Calculated properties

compound & system & functional & remark & shortest bond from adsorbate Si to surface Cu [Å] & shortest bond from adsorbate H to surface Cu [Å] & largest change in Si-H bond length on adsorption [Å] & largest change in Si-Si bond length on adsorption [Å] \\
\hline
Si2H6 adsorbed on bare Cu(100) & coverage 0.99 per nm², intact & r²SCAN+rVV10 & at best metastable, as a reacted form is lower in r2SCAN+rVV10 & 2.37 & 1.62 & 0.190 & -0.009 \\